First-principles data

[DFT (PBEsol)] B2 AlPd, crystal structure from r2SCAN: average carrier speed at the Fermi level = 10.7 ×10⁵ m/s
[DFT (r2SCAN)] D023 ZrAl3, crystal structure from r2SCAN: average carrier speed at the Fermi level = 7.78 ×10⁵ m/s
[DFT (r2SCAN)] SrPd4B (Pnma), r2SCAN structure, axes b < a < c: average carrier speed at the Fermi level = 5.30 ×10⁵ m/s
[DFT (r2SCAN)] monoclinic CuHf4Si4 (C2/m, monoclinic), relaxed using the r2SCAN functional, b the shortest axis and a the longest: average carrier speed at the Fermi level = 4.91 ×10⁵ m/s
[r2SCAN with spin–orbit coupling] Zr2Al (I4/mcm), r2SCAN structure: average carrier speed at the Fermi level = 3.70 ×10⁵ m/s
[r2SCAN with spin–orbit coupling] tetragonal Os4LaB4 (P42/n, tetragonal), crystal structure from r2SCAN: average carrier speed at the Fermi level = 1.78 ×10⁵ m/s
[LAK] cubic InPtLi2 (F-43m, cubic), crystal structure from r2SCAN: average carrier speed at the Fermi level = 10.3 ×10⁵ m/s
[DFT (r2SCAN)] orthorhombic Rh2Y3Si3 (Cmcm, orthorhombic), r²SCAN geometry, a < b < c setting: average carrier speed at the Fermi level = 2.99 ×10⁵ m/s
[DFT (PBEsol)] monoclinic Ni2YB2 (C2/c, monoclinic), relaxed using the r2SCAN functional, b the shortest axis and a the longest: average carrier speed at the Fermi level = 3.65 ×10⁵ m/s
[LAK] hexagonal Cu4Zr3Ge2 (P-62m, hexagonal), crystal structure from r2SCAN: average carrier speed at the Fermi level = 2.94 ×10⁵ m/s
[DFT (PBEsol)] tetragonal Ni2SrGe2 (I4/mmm, tetragonal), crystal structure from r2SCAN: average carrier speed at the Fermi level = 5.48 ×10⁵ m/s
[hybrid DFT (HSE06)] Hf2NiP (P21/m), r2SCAN structure, axes b < a < c: average carrier speed at the Fermi level = 4.93 ×10⁵ m/s
[LAK] Heusler Au2ZrIn (Fm-3m), r2SCAN structure: average carrier speed at the Fermi level = 8.44 ×10⁵ m/s
[LAK] Sr2Pt2Cd (Immm), r2SCAN structure, axes a < b < c: average carrier speed at the Fermi level = 7.19 ×10⁵ m/s
[DFT (PBEsol)] orthorhombic CuHfSi (Pnma, orthorhombic), DFT-r2SCAN optimised structure, b0 < a0 < c0: average carrier speed at the Fermi level = 3.85 ×10⁵ m/s
[LAK] D022 NbAl3, crystal structure from r2SCAN: average carrier speed at the Fermi level = 4.01 ×10⁵ m/s
[hybrid DFT (HSE06)] hexagonal Ga2La (P6/mmm, hexagonal), crystal structure from r2SCAN (remark: the lattice has imaginary phonons at 295 K in one or more functionals): average carrier speed at the Fermi level = 6.59 ×10⁵ m/s
[LAK] cubic In2PdLi (Fm-3m, cubic), crystal structure from r2SCAN: average carrier speed at the Fermi level = 13.0 ×10⁵ m/s
[LAK] TaSe3 (P21/m), r2SCAN structure, axes b < a < c (remark: without dispersion, so weakly bound layers or chains may lie too far apart; its Fermi surface is small, so slight doping could change this greatly): average carrier speed at the Fermi level = 2.13 ×10⁵ m/s
[DFT (PBEsol)] hexagonal OsHfP (P-62m, hexagonal), crystal structure from r2SCAN: average carrier speed at the Fermi level = 3.25 ×10⁵ m/s
[DFT (r2SCAN)] cubic Pt4Na3Ge4 (I-43m, cubic), crystal structure from r2SCAN: average carrier speed at the Fermi level = 6.76 ×10⁵ m/s
[r2SCAN with spin–orbit coupling] monoclinic Au4Ca5 (P21/c, monoclinic), geometry optimized at the r²SCAN level, axis convention c < a < b: average carrier speed at the Fermi level = 3.38 ×10⁵ m/s
[DFT (r2SCAN)] hexagonal Bi2CuZr6 (P-62m, hexagonal), crystal structure from r2SCAN: average carrier speed at the Fermi level = 3.03 ×10⁵ m/s
[DFT (r2SCAN)] cubic YAl2 (Fd-3m, cubic), crystal structure from r2SCAN: average carrier speed at the Fermi level = 4.96 ×10⁵ m/s
[DFT (r2SCAN)] hexagonal Ni12Zr2P7 (P-6, hexagonal), crystal structure from r2SCAN: average carrier speed at the Fermi level = 1.97 ×10⁵ m/s
[hybrid DFT (HSE06)] cubic perovskite SrNbO3 (Pm-3m), r2SCAN structure: average carrier speed at the Fermi level = 8.11 ×10⁵ m/s
[DFT (PBEsol)] ScPdSn (P-62c), r2SCAN structure: average carrier speed at the Fermi level = 2.97 ×10⁵ m/s
[LAK] δ-Al3Pd2, crystal structure from r2SCAN: average carrier speed at the Fermi level = 10.5 ×10⁵ m/s
[DFT (r2SCAN)] Rh3In2S2 (R-3m), r2SCAN structure: average carrier speed at the Fermi level = 3.84 ×10⁵ m/s
[DFT (r2SCAN)] rock-salt YBi (Fm-3m), r2SCAN structure (remark: without dispersion, so weakly bound layers or chains may lie too far apart): average carrier speed at the Fermi level = 7.02 ×10⁵ m/s
[DFT (PBEsol)] monoclinic GaNiLa (P21/c, monoclinic), r²SCAN geometry, a < b < c setting: average carrier speed at the Fermi level = 2.87 ×10⁵ m/s
[DFT (r2SCAN)] AlB2-type NbB2 (P6/mmm, hexagonal), crystal structure from r2SCAN: average carrier speed at the Fermi level = 9.20 ×10⁵ m/s